* AlGaPAs in Pmc21, No. 26, sheared by +2.4% between the [001] and [010] axes: GGA-PBEsol calculated smallest direct gap 1.202 eV
* Ir3Si in Pm-3m, No. 221, in the Ni3Si lattice: GGA-PBEsol density of states N(E) averaged over approximately EF ± 0.2 eV 0.683 states/eV per atom, avg. Fermi velocity vF 3.989 10⁵ m/s
* CdPb3STe3 in Pmm2, No. 25: GGA-PBEsol orientationally averaged effective hole mass (harmonic average) 0.558 m_0
* ZrSi3O8 in R3m, No. 160, in the GeSi3O8 lattice: r²SCAN calculated smallest direct gap 5.058 eV